Computed values

Within r2SCAN meta-GGA, monoclinic CsMn2Au4Zn2 (C2/m) is found to have a net moment of 0.0 μB per atom.

orthorhombic Eu3Br5Cl (Imm2) was studied in r2SCAN+rVV10, where its energy of formation equals -2.4 eV per atom.